MoTaW4 (No. 65)
functional: optB88-vdW
average volume per atom: 16.3 Å^3/atom

Ti2Ru (No. 139)
functional: vdW-DF-cx
average volume per atom: 14.8 Å^3/atom

Hf8Rh2AgAu (No. 139)
functional: HSEsol
average volume per atom: 19.2 Å^3/atom

Ba3As2P4N8O6 (No. 2), -2.4% strain applied along the [001] axis
functional: HSE06
average volume per atom: 13.6 Å^3/atom

Ni2CuPb (No. 139)
functional: HSE06
average volume per atom: 13.8 Å^3/atom

TaIr2Cu (No. 123)
functional: SevenNet-l3i5 (machine-learned potential)
average volume per atom: 14.8 Å^3/atom

GdSnAl3 (No. 107)
functional: SevenNet-l3i5 (machine-learned potential)
average volume per atom: 22.1 Å^3/atom

Ge3Si2C (No. 119)
functional: PET-MAD-S 1.6 (machine-learned potential)
average volume per atom: 18.0 Å^3/atom

Y4Au3Zn (No. 123)
functional: vdW-DF2
average volume per atom: 24.2 Å^3/atom

YMgB4 (No. 191), 2/2 superlattice
functional: PET-OMAD-S (machine-learned potential)
average volume per atom: 10.7 Å^3/atom

Cs2HgSe (Fm-3m)
functional: PBEsol
average volume per atom: 37.8 Å^3/atom

CaZn4Se5 (No. 119)
functional: PET-OMAD-S (machine-learned potential)
average volume per atom: 24.4 Å^3/atom